Formula & Case & Theory & Remark & Adsorbate-induced vacuum level shift relative to the adsorbate-free surface [eV] \\
\hline
Si(100)-(2×1), with one H on each dimer atom & adsorbed product of the step Si-H* + CoCp2 → Si-Co(C5H5)* + CpH, coverage 0.85 per nm² & r2SCAN on r2SCAN+rVV10 geometries & the product may have lower forms & -0.41 \\
H/Si0.5Ge0.5(100)-(2×1) with two H per dimer, one on each atom & reacted CF2 (inserted into a surface Ge-Si bond), surface coverage 0.82 nm⁻² & r2SCAN on r2SCAN+rVV10 geometries & one random arrangement of the alloy; other products may be lower & 0.33 \\
(101) surface of α-cristobalite SiO2 with a single-silanol density of 4.9 nm⁻² & adsorbed product of the step Hf-O-H* + HfCl4 → Hf-O-HfCl3* + HCl (earlier: HfCl4 binds at O-H and loses Cl as HCl, then H2O replaces the grafted group's Cl with OH, releasing HCl (three times)), surface coverage 0.61 nm⁻² & r2SCAN on r2SCAN+rVV10 geometries & the product may have lower forms & -0.03 \\
bare AlN(10-10) surface & reacted SiMe3Cl (split into C3H9Si (on Al and N) and Cl (on Al)), surface coverage 1.08 nm⁻² & r2SCAN on r2SCAN+rVV10 geometries & other products may be lower & -0.14 \\
hydroxylated wurtzite ZnO(0001), with 5.6 bridging OH per nm² & reacted BCl3 (split into BCl (on O) and 2 × Cl (on Zn)), coverage 0.92 per nm² & r2SCAN on r2SCAN+rVV10 geometries & the slab has an unscreened polarization field; other products may be lower & 1.97 \\
pristine am-InGaZnO4 surface & reacted SiH3(NMe2) (split into C2H8NSi (on O and Zn) and H (on Ga)), surface coverage 0.86 nm⁻² & r2SCAN on r2SCAN+rVV10 geometries & one small patch, and a learned potential made the glass; other products may be lower & -0.87 \\
bare MgO(100) surface & intact adsorbed CO2, surface coverage 0.71 nm⁻² & r2SCAN on r2SCAN+rVV10 geometries & - & 0.78 \\
bare, unpassivated (-111) surface of the monoclinic polymorph of HfO2 & adsorbed product of the step Hf(NMe2)4 → Hf(NMe2)3* + NMe2*, surface coverage 0.76 nm⁻² & r2SCAN on r2SCAN+rVV10 geometries & the product may have lower forms & -0.75 \\
bare alpha-Al2O3 (0001) & reacted NF3 (split into NO (with O from the slab, with no bond to the surface) and 3 × F (on Al)), surface coverage 0.73 nm⁻² & r2SCAN on r2SCAN+rVV10 geometries & other products may be lower & 0.85 \\
4H-SiC(0001) with each outermost Si capped by one OH & adsorbed atomic O, surface coverage 1.02 nm⁻² & r2SCAN on r2SCAN+rVV10 geometries & an idealized termination; at best metastable, as a reacted form is lower & 0.48 \\
β-Si3N4(0001) slab terminated by 6.0 NH2 and 6.0 NH per square nanometer of surface & reacted CF3COOH (split into C2F3O2 (with no bond to the surface) and H (on N)), surface coverage 0.67 nm⁻² & r2SCAN on r2SCAN+rVV10 geometries & other products may be lower & 1.05 \\
hydroxylated monoclinic ZrO2(-111), with 4.5 bridging OH per nm² & adsorbed product of the step O-Zr(C5H5)(NMe2)2* + O3 → O-Zr(NMe2)2(C5H5O3)* (earlier: ZrCp(NMe2)3 binds at O-H and loses NMe2 as HNMe2), coverage 0.75 per nm² & r2SCAN on r2SCAN+rVV10 geometries & the product may have lower forms & 0.53 \\